First-principles data

formula, symmetry, case, method, result
Ga₃P₂Sb(112̄0) surface, "P3m1, no. 156", 4.0-Å-thick slab, HSE06 hybrid DFT, electron affinity 3.39 eV
VTa₂NbC₄, "Pmm2, no. 25", "neutral vanadium-site vacancy (v_V), 32-atom host supercell, chemical potentials taken from the elemental phases", MACE-MPA-0 (machine-learned potential), defect formation energy 3.97 eV
dititanium nitride, "I4₁/amd, no. 141", -, DFT-LDA, density of states within about 0.2 eV of the Fermi level 0.406 states/eV per atom
AlInNAs, "P3m1, no. 156", -, MACE-MPA-0 (machine-learned potential), volume 19.2 Å³/atom
4H-silver, -, "platinum on a lattice site (Pt_Ag) (site 2 of 2), 2.78% Pt-doped", r2SCAN meta-GGA, density of states within about 0.4 eV of the Fermi level 0.254 states/eV per atom
NbW₃S₈, "Pmm2, no. 25", "neutral sulfur-site vacancy (V_S) (site 1 of 4), 24-site supercell", GFN1-xTB (tight binding), density of states within about 0.4 eV of the Fermi level 0.342 states/eV per atom
MgHf2O5, Cmcm, "(001) surface, 10.4 Å film", DFT (PBE), computed band gap 3.75 eV
6R-lead iodide, "R3̄m, no. 166", "2D sheet, number of layers: 4", PBE+D3(BJ), electron affinity 3.81 eV